{"compound": "Pd₂Si", "space_group": "P-62m", "system": "Ge diffusing by the vacancy mechanism, replacing palladium, with a palladium-site vacancy as its partner", "method": "r2SCAN", "remark": "not checked against measurements; the host rearranges differently round the pair and the lone vacancy", "solute-vacancy binding energy (positive if they attract) [eV]": 0.62}
{"compound": "rutile TiO2", "space_group": "P42/mnm", "system": "Mo on Ti's site, net spin 1 μB at charge +1 and 2 μB at charge 0", "method": "HSE06 + one-dimensional multiphonon theory", "remark": "depends on the cell's size; the host also self-traps holes; depends on where the coupling is taken; such values missed their lab check badly, and real capture can be far faster", "direct multiphonon capture cross-section at 300 K (hole capture at charge 0) [cm²]": 1.3e-22, "direct multiphonon capture cross-section at 150 K (hole capture at charge 0) [cm²]": 3e-23, "direct multiphonon capture cross-section at 450 K (hole capture at charge 0) [cm²]": 6.9e-22, "direct multiphonon capture coefficient at 300 K (hole capture at charge 0) [cm³/s]": 9.1e-16, "activation energy of the capture cross-section near 300 K (hole capture at charge 0) [eV]": 0.09}
{"compound": "cyclo[C(O)CH₂CH₂CHCHCH₂CH₂CH]* + * → cyclo[C(O)CH₂CH₂CCHCH₂CH₂CH]* + H* over Pt(111)", "method": "harmonic transition-state theory on r²SCAN+rVV10//rev-vdW-DF2", "remark": "the same calculation in rev-vdW-DF2 missed its lab check on barriers", "log10 of the forward rate constant in s⁻¹ (200 °C)": 7.9, "log10 of the forward rate constant in s⁻¹ (300 °C)": 8.9, "log10 of the forward rate constant in s⁻¹ (400 °C)": 9.5, "log10 of the backward rate constant in s⁻¹ (300 °C, per site at unit coverages)": 6.1}
{"compound": "gaseous Cu(Me-amd)2", "system": "name: bis(N,N'-dimethylacetamidinato)copper", "method": "ωB97M-V//ωB97X-D3(BJ)", "remark": "a ground state's spin is unsure", "change in the cation's energy on relaxing from the neutral's geometry [eV]": -0.16}
{"compound": "GaN(0001), with OH on three in four of the top Ga atoms and H2O on the rest", "system": "C atom (in C5H16NSi, which has no bond to the surface; bonded to 3 H and Si; C-Si 1.85 Å; one of 2 alike) of reacted SiMe3(NMe2) (turned into C5H16NSi (with H from the slab, with no bond to the surface)), coverage 0.95 per nm²", "method": "HSE06 ΔSCF on r²SCAN+rVV10 geometries", "remark": "its lab check passed, but had no case like this; the slab has an unscreened polarization field; the surface is metastable, as it has a lower form; the slab's own field lowers the top's lines by roughly 0.2 eV against the substrate's; other products may be lower", "core-level C 1s binding energy (from the vacuum level of the adsorbate-free surface, calibrated to one measured line) [eV]": 290.08}
{"compound": "silicon vacancy with 2 added hydrogen atoms near the interface of Si₃N₄ on silicon(001)", "system": "located in Si, interface 1 at a distance of 1.2 Å", "method": "HSE06", "remark": "one site in one model", "net spin moment (charge state 0) [μB]": 0.00}
{"compound": "amorphous SiO2 with 4.1 F per nm²", "system": "etch step (*O)SiF3 + FNO(g) → *ONO + SiF4(g) (FNO breaking the last Si-O back bond; once the site has reacted with 2 HF), at the Si that starts bonded to F at 1.56, F at 1.57, F at 1.57 and O at 1.60 Å, whose 1.60 Å bond breaks, 1.45 nm² cell", "method": "rev-vdW-DF2//r²SCAN+rVV10", "remark": "not checked against measurements; one patch of a glass that a learned potential made; one site of one small amorphous model; the surface is metastable, as it has a lower form", "adsorption energy before reaction (negative if bound) [eV]": -0.39, "reaction energy (from the separated reactants to the separated products) [eV]": 0.15, "reaction energy (from the separated reactants to the separated products, at the best site found) [eV]": -0.06, "reaction energy (from the separated reactants to the adsorbed products, before desorption) [eV]": 0.10}
{"compound": "surface reaction Hf(NH)Cl_ads → HfCl_ads + NH_ads at the Hf/N-terminated (100) surface of HfN", "method": "r²SCAN+rVV10//rev-vdW-DF2", "remark": "this method puts whole depositions too far uphill", "reaction energy (each species adsorbed separately) [eV]": 2.31}
{"compound": "AlN", "system": "Ge substitutional on Al adjacent to a N-site vacancy (GeAl–VN), spin state with total moment 0 μB for defect charge -2 and 1 μB for defect charge -3", "method": "r2SCAN", "remark": "such energies were too low in their lab check", "vertical photoionization energy (electron release from charge -3) [eV]": 1.51, "vertical emission energy if radiative (hole capture at charge -3) [eV]": 3.39}
{"compound": "Si(111) covered by 1 ML Cl (one per top Si atom)", "system": "etch step H(g) → H (on the site's own Si), with the surface's Si-Si (the named bond) parted (the first reaction of H• near the Si-Si back bond of (*Si)2SiCl2; once the site has reacted with 1 Cl2), 1.15 nm^2 surface supercell", "method": "rev-vdW-DF2//r²SCAN+rVV10", "remark": "r2SCAN+rVV10 missed its lab check on barriers; an adsorbed atom starts beneath the surface; another bond may react more easily; includes the strain of a crowded layer; semilocal DFT tends to lower or remove radicals' barriers", "reverse barrier [eV]": 2.40}
{"compound": "isolated Na adatom on single-layer MoS₂", "method": "r²SCAN+rVV10", "remark": "this method missed its lab check on metal adatoms; may depend on the cell and k-mesh", "adsorption energy from the free atom (negative if bound) [eV]": -1.397}
{"compound": "C on O's site with added H near the interface of amorphous Al2O3 on bixbyite In2O3(001)", "system": "2.5 Å into the bixbyite In2O3 from interface 1", "method": "HSE06", "remark": "one site in one model; includes a wider rearrangement of the stack; the passivant doesn't stay bonded at the defect; its depth differs with its charge; not checked against measurements", "binding energy (positive if bound) relative to interstitial H 7.3 Å into the bixbyite In2O3 (Fermi level at the CBM of bixbyite In2O3) [eV]": 0.03}
{"compound": "Mo", "space_group": "Im-3m", "system": "Ru-S pair (Ru on Mo's site and S on Mo's site), 108-site supercell", "method": "PBEsol on rescaled r²SCAN geometries", "remark": "not checked against measurements; only an order of magnitude, with no vibrational entropy", "log10 of the equilibrium pairing constant (the pairs' concentration over the product of the lone atoms', all per host atom, in dilute solution at 100 °C)": 5.4, "log10 of the equilibrium pairing constant (the pairs' concentration over the product of the lone atoms', all per host atom, in dilute solution at 400 °C)": 3.3}
{"compound": "H₁₂Si₁₀₈ model of a-Si:H with 10% H", "system": "reaction Si-H + CH3OH → Si-OCH3 + H2 of one molecule with one Si-H bond, one typical site, bond length 1.5 Å, first shell of attacked Si: H 1.50 Å, Si 2.38 Å, Si 2.39 Å, Si 2.41 Å, first shell of leaving H: 1 Si", "method": "transition-state theory on r²SCAN+rVV10", "remark": "not checked against measurements; a learned potential made the glass; some cells of the glass have a lower form; no tunnelling or back reaction", "log10 of the rate per bond in s⁻¹ (in equilibrium with the gas at 1 bar, 400 °C)": -13.4, "log10 of the rate per bond in s⁻¹ (in equilibrium with the gas at 1 bar, 900 °C)": -6.0}
{"compound": "O vacancy near the interface of amorphous HfO₂ on one-layer WS₂", "system": "3.2 Å into the amorphous HfO2 from interface 1, total charge 0, reaction: among the atoms of the O vacancy + H2, a step that breaks Hf-H and forms Hf-H", "method": "HSE06+D3(BJ)", "remark": "one path at one site in one model; the start was held apart, and is no minimum; not checked against measurements", "energy of the initial state relative to the neutral site alone and H2 in the gas [eV]": -0.45}
{"compound": "HfZrO4", "space_group": "Pc", "system": "C on O's site next to Sr on Hf's site, polar orthorhombic phase, Hf and Zr in alternate (001) planes, charge +1, spin 1/2, on the O site with 2 Hf and 2 Zr at a mean 2.19 Å, about C1 symmetry, nucleus: O with 1 Hf at 2.06 Å, 2 Zr at 2.11 to 2.26 Å and 1 Sr at 2.45 Å, 2.78 Å from the atom with the most spin", "method": "r²SCAN on HSE06 geometries", "remark": "this charge is never the stable one; in a test radical the isotropic part was over 25% off the all-electron value", "isotropic ¹⁷O hyperfine coupling a [MHz]": -18.2, "axial ¹⁷O hyperfine coupling b (A∥ = a + 2b) [MHz]": -5.51}
{"compound": "aminated monoclinic HfO2(001), with 3.8 bridging NH2 and 3.8 bridging OH per nm²", "system": "surface Hf atom (bonded to 6 O; 1.7 Å below the adsorbate-free surface's top heavy atom) beside reacted Sn(NMe2)4 (turned into C8H25N4Sn (with H from the slab, on Hf and N)), coverage 0.95 per nm²", "method": "PBEsol ΔSCF on r²SCAN+rVV10 geometries", "remark": "its lab check passed, but had no case like this; the surface is metastable, as it has a lower form; its calibration, in a metal, may not carry over; other products may be lower; less sure for a transition metal in a compound", "core-level Hf 4f7/2 binding energy (from the vacuum level of the adsorbate-free surface, calibrated to one measured line) [eV]": 19.99}
{"compound": "amorphous In-Ga-Zn oxide (In:Ga:Zn = 1:2:1)", "system": "O atom (bonded to 2 In and 2 Ga at 1.94 to 2.11 Å), defect-free, quenched sample 8", "method": "HSE06 on r²SCAN geometries", "remark": "such values missed their lab check; a learned potential made the glass", "quadrupole coupling C_Q of ¹⁷O [MHz]": -1.30}
{"compound": "interstitial Ga atom in the vicinity of the a-Al₂O₃/a-InGa₃Zn₂O₈ interface", "system": "1.8 Å past interface 1 into the amorphous InGa₃Zn₂O₈, for q = +3 bound to 4 O, for q = +1 bound to 3 O + 1 Zn", "method": "HISS", "remark": "one site in one model; includes a wider rearrangement of the stack; not converged with the cell's size; an unsure charge correction; its depth differs with its charge; the same calculation in HSE06 missed its lab check", "effective correlation energy U (charge +2) [eV]": -1.43}
{"compound": "bare β-Si3N4(0001)", "system": "intact adsorbed GeH4, coverage 0.67 per nm²", "method": "r²SCAN on r²SCAN+rVV10 geometries", "remark": "the surface is metastable, as it has a lower form; at best metastable, as a reacted form is lower", "shift of the vacuum level by the adsorbate (relative to the adsorbate-free surface) [eV]": -0.51}
{"compound": "amorphous InZnO_x (In/Zn = 1/3)", "system": "Zn atom (bonded to 3 O and 1 H; to 3 O without the defect; 1.66 Å from the defect) at an O vacancy with one H 3.0 Å away (charge -1; as H on metal; the missing O was bonded to 1 In and 3 Zn; the metals nearest to the vacant site are Zn at 1.4 Å, Zn at 1.5 Å, In at 2.1 Å, Zn at 2.5 Å and Zn at 3.2 Å)", "method": "LAK on r²SCAN geometries", "remark": "such values missed their lab check; a learned potential made the glass; it may ionize in a larger cell; metals trap two of the electrons, and in HSE06 such forms are almost never as stable as charge +1", "quadrupole coupling C_Q of ⁶⁷Zn [MHz]": 45.8}
{"compound": "clean Ir(111)", "system": "ordered monolayer of the phosphonic acid C10H6F17O3P (R-PO(OH)2 → RPO3H* + ½ H2, R = 1H,1H,2H,2H-perfluorodecyl), coverage 2.24 molecules nm⁻², 1 per surface cell", "method": "rev-vdW-DF2", "remark": "this kind of calculation missed its lab check", "monolayer thickness (from the uncoated surface's top atom to the molecules', not counting H) [Å]": 11.9}
{"compound": "amorphous phase of In-Ga-Zn-O with 10:1:1 cation stoichiometry", "system": "Ga atom (bonded to 5 O; 2.48 Å from the defect) at interstitial H (charge -1; as a hydroxyl; nearest metals Ga at 2.5 Å, In at 2.7 Å, In at 2.9 Å, In at 2.9 Å and In at 2.9 Å)", "method": "r2SCAN", "remark": "such values missed their lab check; a learned potential made the glass; metals trap two of the electrons, and in HSE06 such forms are almost never as stable as charge +1; the sign means little, as η is near 1", "quadrupole coupling C_Q of ⁷¹Ga [MHz]": -13.8, "field-gradient asymmetry η": 0.92}
{"compound": "Mo vacancy near the amorphous HfO₂/monolayer MoS₂ interface", "system": "3.0 Å into monolayer MoS₂ from interface 1, site bonded to 6 S", "method": "HSE06+D3(BJ)", "remark": "one site in one model; a metastable level; the carrier is trapped on other atoms nearby; not converged with the cell's size; this method missed its lab check", "transition level above valence band of monolayer MoS2 (-1/-2) [eV]": 1.47, "transition level below conduction band of monolayer MoS2 (-1/-2) [eV]": 0.65, "transition level above valence band of amorphous HfO2 (-1/-2) [eV]": 2.29, "transition level below conduction band of amorphous HfO2 (-1/-2) [eV]": 3.27}
{"compound": "BAs", "space_group": "F-43m", "system": "substitutional C on the As site at the B-core 90° Shockley partial, Burgers vector 1/6⟨112⟩, line along ⟨110⟩, glide plane (111), core structure: glide set, with the double-period reconstruction, one defect per 13.5 Å of line", "method": "r2SCAN", "distance from C to its nearest atom (in the bulk, charge -1) [Å]": 1.72, "Löwdin charge of C (in the bulk, charge -1) [e]": -0.32}
{"compound": "bare wz-ZnO(10-10) surface", "system": "reaction SiH(NMe2)3 → SiH(NMe2)2* + NMe2* (dissociative adsorption), periodic surface cell, 1.34 nm²", "method": "rev-vdW-DF2//r²SCAN+rVV10", "remark": "r2SCAN+rVV10 missed its lab check on barriers; a lower path may exist; crowded by its periodic images; the saddle may be that of another motion", "activation barrier (from the adsorbed state) [eV]": 0.32, "transition-state energy (relative to the separated reactants) [eV]": -1.72, "reverse barrier [eV]": 0.01, "overall barrier (largest rise from any state to a later one) [eV]": 0.32}
{"compound": "P at the Σ13 (320)[001] symmetric tilt grain boundary in fcc Cu", "system": "substituting for Cu, 1.45 solute atoms per nm²", "method": "PBEsol + Landauer transport", "remark": "the same calculation in r2SCAN missed its lab check on pure metals' clean boundaries; may not be converged", "specific resistance added to the clean boundary's [fΩ m²]": 0.159, "specific resistance [fΩ m²]": 0.274, "mean electron reflection probability [%]": 24.2, "Landauer conductance per area [×10¹⁵ S/m²]": 0.8837}
{"compound": "amorphous In-Ga-Zn oxide (In:Ga:Zn = 3:1:2)", "system": "O atom (bonded to 1 In, 1 Ga and 2 Zn; 3.43 Å from the defect) at an O vacancy holding one H (charge +1; as H on metal; the missing O was bonded to 3 In and 1 Ga; nearest metals Ga at 1.9 Å, In at 2.2 Å, In at 2.3 Å, In at 2.7 Å and Zn at 3.0 Å)", "method": "r2SCAN", "remark": "such values missed their lab check; a learned potential made the glass", "quadrupole coupling C_Q of ¹⁷O [MHz]": -2.50, "field-gradient asymmetry η": 0.55}
{"compound": "amorphous phase of In-Ga-Zn-O with 2:1:1 cation stoichiometry", "system": "O atom (of a hydroxyl; neighbours Ga at 1.94 Å (which has 4 O), Zn at 2.19 Å (5 O), Zn at 2.31 Å (4 O); H at 0.973 Å; 0.97 Å from the defect) at interstitial H (charge +1; as a hydroxyl; nearest metals Zn at 2.4 Å, Ga at 2.5 Å, In at 2.7 Å, Zn at 2.8 Å and Ga at 3.1 Å), 1 eV broadening, energies calibrated against the measured ZnO peak", "method": "r²SCAN with a full core hole", "remark": "not checked against measurements; a learned potential made the glass", "peak cross-section of the O K-edge absorption (the only peak) [Mb]": 1.93}
{"compound": "amorphous In-Zn oxide (In:Zn = 1:2)", "system": "Zn atom (bonded to 3 O and 1 H; to 4 O without the defect; 1.65 Å from the defect) at an O vacancy holding one H (charge +1; as H on metal; the missing O was bonded to 3 Zn; nearest metals Zn at 1.7 Å, Zn at 1.8 Å, Zn at 2.7 Å, Zn at 2.9 Å and Zn at 3.2 Å)", "method": "HSE06 on r²SCAN geometries", "remark": "such values missed their lab check; a learned potential made the glass", "quadrupole coupling C_Q of ⁶⁷Zn [MHz]": 11.1}
{"compound": "pristine RuAl(110)", "system": "C atom (bonded to 3 H and N; one of 6 alike) of intact adsorbed SiH(NMe2)3, surface coverage 1.00 nm⁻²", "method": "r²SCAN ΔSCF on r²SCAN+rVV10 geometries", "remark": "not checked against measurements; at best metastable, as a reacted form is lower; the hole is probably overscreened in this small cell", "core-level C 1s binding-energy shift (relative to C bonded to 3 H and N in gaseous SiH(NMe2)3, after adding the adsorbate-free surface's work function) [eV]": -0.35}
{"compound": "C", "space_group": "Fd-3m", "system": "vacancy adjacent to an interstitial H atom (V_C–Hᵢ), spin state with total moment 0 μB for defect charge +1 and 1 μB for defect charge 0", "method": "HISS", "remark": "may be a broken-symmetry spin state", "mass-weighted displacement ΔQ between the charge states (+1/0) [amu^½ Å]": 0.36, "largest displacement of an atom between the charge states (+1/0) [Å]": 0.07}